Computed values

crystal & symmetry & system & method & remark & result \\
\hline
nickel monoaluminide & No. 221 & K-on-Al substitution & PBEsol on r2SCAN geometries & not checked against measurements & solution energy (against bulk K and bulk Al) 5.99 eV \\
α-cristobalite SiO2(101) with 4.9 single silanols per nm² & - & band of the skeletal bend at CH bonded to two C and Ru (mixed with the bend of CH bonded to two C and Ru; skeletal bend at Ru bonded to five C and two O; the higher in wavenumber of 2 such; one mode per cell) at the reacting site before the step O-Ru(C5H5)* + HCOOH → O-Ru(O2CH)* + CpH (earlier: RuCp2 binds at O-H and loses Cp as CpH), 1.6 nm² cell & PBEsol & such values missed their lab check in r2SCAN+rVV10 & harmonic wavenumber 795 cm-1 \\
reaction Rh(acac)(cod)* → Rh(CH3C(O)CHC(CH2)O)(cod)* + H* on Rh(211) precovered with 7.9 O per nm² & - & 1.78 nm² cell, acac: acetylacetonate, cod: 1,5-cyclooctadiene & harmonic transition-state theory on optB88-vdW//rev-vdW-DF2 & the same calculation in rev-vdW-DF2 missed its lab check on clean surfaces' barriers; may be too fast, as any rise to the separated fragments isn't counted & log10 of the reaction probability per collision from the gas (300 °C, if the layer doesn't block it) -1.4 \\
the aqueous cleavage of the Si-Si bond of SiH(OSiH3)(SiH3)-SiH3 (a cluster model of silicon's native oxide) by HF2⁻ with NH4⁺ & - & 3 further explicit waters, etchant at 1 mol/L, its parts already together, associative path & ωB97M-V/C-PCM//B3LYP-D4 & this method missed its lab check; B3LYP-D4 and ωB97M-V disagree, so the saddle may be misplaced & Gibbs energy barrier at 25 °C (largest rise from the reactants or any minimum reached first) 87.9 kJ/mol; log10 of the Eyring rate per bond in s⁻¹ (25 °C, 1 mol/L of preassociated etchant) -2.6 \\
bilayer of GaSe-type GaInS2 (S-Ga-In-S from the bottom) on SnS2 in AbC AccA stacking & - & sites lettered from the bottom, anions in capitals, strained to a common lattice & optB86b-vdW & not checked against measurements & interlayer spacing between the facing atomic planes 3.029 Å; electrostatic potential step (vacuum above minus below) -300.3 mV; interlayer shear mode of rigid layers 17.1 cm-1; interlayer breathing mode of rigid layers 30.8 cm-1 \\
amorphous In-Ga-Zn oxide (In:Ga:Zn = 1:1:2) & - & Zn atom (neighbours O at 1.92, 1.97, 2.00 and 2.21 Å; nearest metal Zn at 2.91 Å; 2.33 Å from the defect) at interstitial H (charge +1; as a hydroxyl; nearest metals Zn at 2.3 Å, Zn at 2.4 Å, Ga at 2.8 Å, Zn at 3.1 Å and Ga at 3.2 Å) & LAK ΔSCF on r2SCAN geometries & not checked against measurements; a learned potential made the glass; without the cell's charged background, about 0.2 eV higher per unit of positive charge & core-level Zn 2p binding-energy shift (relative to its element's mean in the defect-free film) 0.57 eV \\
protolytic elimination of HCl from ZrCl4 + CH3SH to form Zr(CH3S)Cl3 in the gas phase & - & - & transition-state theory with Eckart tunneling on r2SCAN-D4//ωB97X-D3(BJ) & the same calculation in ωB97M-V missed its lab check on rates & log10 of the rate constant in cm³ molecule⁻¹ s⁻¹ (100 °C, high-pressure limit) -20.3; log10 of the rate constant in cm³ molecule⁻¹ s⁻¹ (200 °C, high-pressure limit) -18.9; log10 of the rate constant in cm³ molecule⁻¹ s⁻¹ (300 °C, high-pressure limit) -17.9; log10 of the rate constant in cm³ molecule⁻¹ s⁻¹ (400 °C, high-pressure limit) -17.2 \\
a-In–Ga–Zn–O with cation ratio In:Ga:Zn = 3:1:1 & - & Zn atom (bonded to 4 O; 3.69 Å from the defect) at an O vacancy holding one H (charge -1; as H on metal; the missing O was bonded to 2 In and 2 Zn; nearest metals Zn at 1.8 Å, Zn at 1.9 Å, In at 2.1 Å, In at 2.6 Å and Zn at 3.7 Å) & r2SCAN & such values missed their lab check; a learned potential made the glass; it may ionize in a larger cell; metals trap two of the electrons, and in HSE06 such forms are almost never as stable as charge +1 & quadrupole coupling C_Q of ⁶⁷Zn -28.5 MHz; field-gradient asymmetry η 0.19 \\
diamond cubic Si & Fd-3m & Se on Si's site next to Zn on Si's site, net spin 1 μB at charge +1 and 0 μB at charge 0 & HSE06 & from an extrapolated curve; such values missed their lab check & relaxation energy (charge +1, from the geometry of charge 0) 0.11 eV; Huang Rhys factor (charge +1, from the geometry of charge 0) 4.8 \\
clean Ir(111) & - & ordered monolayer of the thiol C2H6S (R-SH → RS* + ½ H2, R = ethyl) & BEEF-vdW on rev-vdW-DF2 geometries & not checked against measurements; a thicker slab probably binds a little more strongly; a small difference, which magnifies errors & reaction energy per added molecule (on going from 3.93 to 4.49 per nm², negative if favourable) -1.0 eV; reaction energy per added molecule (on going from 4.49 to 5.24 per nm², negative if favourable) -1.1 eV \\
shorted capacitor of wurtzite Al0.67Sc0.33N (0001) on Ti-ended TiN(111) and under W(110) & - & 8 cation planes thick, ordered alloy with zigzag chains of the rarer cation, rock-salt TiN and bcc W strained to fit the film, abrupt single-domain model, polarized away from the top interface & r2SCAN+rVV10 & not checked against measurements; the bottom electrode is strained by up to 5.6% & out-of-plane polarization in the film's middle as a share of the bulk's 104 % \\
bare Ge(100) in the p(2×2) buckled-dimer reconstruction & - & Si atom (in Cl5Si2; bonded to 2 Cl and Si, and to Ge of the surface) of reacted Si2Cl6 (split into Cl5Si2 (on Ge) and Cl (on Ge)), coverage 0.78 per nm² & PBEsol ΔSCF on r2SCAN+rVV10 geometries & its lab check passed, but had no case like this; other products may be lower & core-level Si 2p3/2 binding energy (from the vacuum level of the adsorbate-free surface, calibrated to one measured line) 106.29 eV \\
monoclinic hafnium(IV) oxide & - & defect pair of an O self-interstitial and a Nb-on-Hf substitution, charge -2, spin 1/2, about C1 symmetry, nucleus: O with 3 Hf at 2.14 to 2.21 Å and 1 Nb at 2.32 Å, 2.32 Å from the atom with the most spin & HSE06 & - & principal ¹⁷O hyperfine value (smallest in size) 0.99 MHz; principal ¹⁷O hyperfine value (middle in size) 1.73 MHz; principal ¹⁷O hyperfine value (largest in size) -5.13 MHz; core-polarization part of the isotropic ¹⁷O hyperfine coupling 0.72 MHz \\
initially bare 4H-SiC(11-20), after adsorbing 29.8 H per nm² & - & 1.07 nm² cell & r2SCAN+rVV10 & a rebuilt layer, which a real surface needn't reach & number of broken back bonds in the cell 12 \\
elementary step Al(C2H5)3F* → Al(C2H5)2F* + C2H5* on RuAl(110) with mixed Al/Ru termination & - & - & harmonic transition-state theory on RPBE//rev-vdW-DF2 & a bond is so stretched that an adsorbate may be little more than its pieces & log10 of the forward rate constant in s⁻¹ (200 °C) 12.7; log10 of the forward rate constant in s⁻¹ (300 °C) 12.7; log10 of the forward rate constant in s⁻¹ (400 °C) 12.7 \\
reaction MoF6(g) + 14/3 SiH3Cl(g) → MoSi2(s) + 7/6 SiCl4(g) + 3/2 SiF4(g) + 7 H2(g) & - & - & RPBE//rev-vdW-DF2 & this method missed its lab check, putting depositions too far uphill & electronic reaction energy -7.23 eV; reaction free energy with each gas at 1 bar (200 °C) -9.02 eV; reaction free energy with each gas at 1 bar (300 °C) -9.35 eV; reaction free energy with each gas at 1 bar (400 °C) -9.69 eV \\
CuCl surface with (110) orientation & - & ligand transfer Cl* + HI → I* + HCl, which hands I to a top Cu atom (originally bonded to 3 Cl), 1.60 nm² cell & r2SCAN+rVV10 & the whole slab distorted, so it may not be the real surface & length of the new I-Cu bond in the product 2.53 Å \\
amorphous ternary oxide containing indium and gallium in a mole ratio of 1 to 2 & - & In atom (neighbours O at 2.09, 2.10, 2.14, 2.26 and 2.35 Å; nearest metal Ga at 3.08 Å; 2.47 Å from the defect) at an O vacancy holding one H (charge 0; as H on metal; the missing O was bonded to 1 In and 2 Ga; nearest metals Ga at 1.8 Å, Ga at 1.9 Å, In at 2.5 Å, In at 3.3 Å and Ga at 3.4 Å) & r2SCAN & a learned potential made the glass; this form is never the stable one in HSE06 & net s spin on the atom (in its PAW sphere) 0.022 electrons; net p spin on the atom (in its PAW sphere) 0.029 electrons; net d spin on the atom (in its PAW sphere) 0.010 electrons \\
Ni-Al compound Ni2Al3 & No. 164 & Si-on-Al substitution, the lowest of the inequivalent sites & r2SCAN & not checked against measurements & solution energy (against bulk Si and bulk Al) 0.08 eV \\
reaction Sc(N(CH3)2)3(g) + SiHCl3(g) → ScSi(s) + 14/5 CH3NCH2(g) + 1/5 HCN(g) + 1/2 H2(g) + 1/5 CH4(g) + 3 HCl(g) & - & - & rev-vdW-DF2 & this method missed its lab check, putting depositions too far uphill & electronic reaction energy 5.04 eV; reaction free energy with each gas at 1 bar (200 °C) 1.45 eV; reaction free energy with each gas at 1 bar (300 °C) 0.80 eV; reaction free energy with each gas at 1 bar (400 °C) 0.16 eV \\
the reactant complex of the gas-phase abstraction Ir(cod)Cp + H → Ir(cyclo[CH2CH2CHCHCH2CHCHCH])Cp + H2 & - & doublet; cod: 1,5-cyclooctadiene & PBE0-D3(BJ)//ωB97X-D3(BJ) & not checked against measurements & enthalpy at 298 K relative to the separated reactants -50.4 kJ/mol \\
zinc-blende SiGe & F-43m & P on Ge's site next to Sb on Si's site, an ordered alloy, charge +1, spin 1/2, about C3v symmetry, nucleus: Si with 4 Ge at 2.40 Å, 10.25 Å from the atom with the most spin, mean of 3 alike & HSE06 & the isotropic part lacks core polarization & principal ²⁹Si hyperfine value (smallest in size) -6.79 MHz; principal ²⁹Si hyperfine value (middle in size) -7.15 MHz; principal ²⁹Si hyperfine value (largest in size) -8.93 MHz \\
amorphous ternary oxide containing gallium and zinc in a mole ratio of 5 to 1 & - & Ga atom (bonded to 4 O; 3.79 Å from the defect) at an O vacancy holding one H (charge +1; as H on metal; the missing O was bonded to 3 Ga; nearest metals Ga at 1.6 Å, Ga at 2.0 Å, Ga at 3.0 Å, Ga at 3.1 Å and Zn at 3.3 Å) & r2SCAN & such values missed their lab check; a learned potential made the glass; includes a lasting rearrangement of the glass & quadrupole coupling C_Q of ⁷¹Ga 23.0 MHz; field-gradient asymmetry η 0.26 \\
one Zr atom on free-standing pristine monolayer 1T-PtSe2 & - & - & rev-vdW-DF2 on r2SCAN+rVV10 geometries & the same calculation in r2SCAN+rVV10 missed its lab check; at its deepest site the atom has taken the place of one Pt, which it pushed off & binding energy (at its deepest site, against the free atom, positive if bound) 7.48 eV \\